Simulation summary

Ca2SnO4 (Pnma, #62) | LDA (remark: doubtful: it includes the strain energy of another functional's geometry) | formation energy -2.8 eV/atom
Cr2Co3 (I4/mmm, #139) | SevenNet-l3i5 (machine-learned potential) | formation energy 0.0 eV/atom
FeCoNi3 (R3m) | PBEsol | formation energy 0.0 eV/atom
Np2Rh2Zn (P4/mbm) | r²SCAN | formation energy -0.5 eV/atom
As2WTe3 (P-3m1, #164) | rev-vdW-DF2 | formation energy 0.3 eV/atom
Ta2TiVC3 (Cm, #8) | LAK (remark: doubtful: it includes the strain energy of another functional's geometry) | formation energy -0.7 eV/atom
BiAs7S12 (Pm, #6) | PET-OMat-S+D3(BJ) (machine-learned potential) | formation energy -0.2 eV/atom
BaNi3O4 (Cmmm, #65) | r²SCAN (remark: not the ground state) | formation energy -1.5 eV/atom
CaCo2Pb2 (I4/mmm, #139) | PBEsol | formation energy 0.1 eV/atom
Ni2CuAl4 (R-3m, #166) | SCAN (remark: doubtful: it includes the strain energy of another functional's geometry) | formation energy -0.6 eV/atom
Ta2NbGe2 (P4/mbm, #127) | r²SCAN | formation energy -0.4 eV/atom
InAlSe2 (R-3m) | PBEsol | formation energy -0.6 eV/atom
CaInBr3 (R3m, #160) | r²SCAN | formation energy -1.8 eV/atom
Ti2Ni7 (Fmmm, #69) | rMS-RPBEl (remark: doubtful: it includes the strain energy of another functional's geometry) | formation energy -0.3 eV/atom
ScAgSn2Se4 (P-1, #2), ordered, space group P-1 | PET-OMat-S (machine-learned potential) | formation energy -0.7 eV/atom
CoAgCu3 (R3m) | r²SCAN | formation energy 0.2 eV/atom
Ta2NbMo3 (R-3m) | PBEsol | formation energy 0.0 eV/atom
A15 V3Au (Pm-3n) | PET-OMat-S (machine-learned potential) | formation energy -0.1 eV/atom
TiSnTaS6 (P3m1, #156) | HSE06+D3(BJ) | formation energy -1.1 eV/atom
SiSe2 (P-3m1) | rev-vdW-DF2 | formation energy -0.3 eV/atom; vs experiment: SiSe2 (phase not stated): formation enthalpy -177.6 kJ/mol (single crystal, 298.15 K, fluorine combustion calorimetry)
ZnHgTe2 (P2_1/m, #11) | SCAN+rVV10 | formation energy -0.2 eV/atom
Hf5In11 (P4mm, #99) | r²SCAN | formation energy -0.2 eV/atom
Mg2Cd3Hg3Se2Te6 (P1, #1) | PBEsol | formation energy -0.4 eV/atom
HfAuNi4 (F-43m, #216) | HSE06 (remark: doubtful: it includes the strain energy of another functional's geometry) | formation energy -0.4 eV/atom